DFT results

When Ti2MnRh3 (space group Cmmm, No. 65) is calculated with r²SCAN, the nearest neighbours (Ti–Rh) is 2.61 Å and the nearest neighbours (Mn–Rh) is 2.67 Å.
We ran r²SCAN on K3Li(SeO4)2 (space group P-3m1) and found that its nearest neighbours (Se–O) is 1.63 Å, its nearest neighbours (Li–O) is 2.23 Å and its nearest neighbours (K–O) is 2.57 Å.
When La3AuIn2 (space group P4/mmm, No. 123) is calculated with r²SCAN, the nearest neighbours (La–Au) is 3.26 Å and the nearest neighbours (La–In) is 3.44 Å.
When Li2ScBr5 (space group Cm, No. 8) is calculated with r²SCAN+rVV10, the nearest neighbours (Sc–Br) is 2.54 Å and the nearest neighbours (Li–Br) is 2.56 Å.
We ran r²SCAN on Y2Ni4CuP3 (space group P-4m2, No. 115) and found that its nearest neighbours (Ni–P) is 2.21 Å, its nearest neighbours (Ni–Cu) is 2.29 Å and its nearest neighbours (Y–P) is 2.96 Å.
We ran r²SCAN+rVV10 on C8H3F2MnO5 (space group P2_1/c, No. 14) and found that its nearest neighbours (H–C) is 1.08 Å, its nearest neighbours (C–O) is 1.14 Å, its nearest neighbours (C–C) is 1.33 Å, its nearest neighbours (C–F) is 1.38 Å and its nearest neighbours (Mn–C) is 1.81 Å.
We ran r²SCAN on Hf2TiAs3 (space group P-3m1, No. 164) and found that its nearest neighbours (Ti–As) is 2.63 Å and its nearest neighbours (Hf–As) is 2.68 Å.
When TiTaB4 (space group P6/mmm, No. 191) is calculated with r²SCAN, the nearest neighbours (B–B) is 1.77 Å, the nearest neighbours (Ti–B) is 2.37 Å and the nearest neighbours (Ta–B) is 2.43 Å.